First-principles data

With DD-PBE0 on HSE06 geometries, we obtain for Zn-site vanadium in zincite (zinc oxide) (charge +1, spin 1, about C3v symmetry, nucleus: Zn with 4 O at 1.96 to 2.02 Å, 3.26 Å from the atom with the most spin, mean of 3 alike) (remark: the isotropic part lacks core polarization) an a_iso(⁶⁷Zn) of 2.22 MHz and a ⁶⁷Zn dipolar hyperfine coupling T (A∥ = a_iso + 2T) of 0.16 MHz.